DFT results

Crystal; Space group; Case; Method; Volume per atom [Å^3/atom]
TaSiC2; P3m1; +0.75% uniaxial strain along [0001]; PBE; 12.5
NbW; I41/amd; -1% biaxial strain in the (110) plane; SevenNet-l3i5 (machine-learned potential); 16.9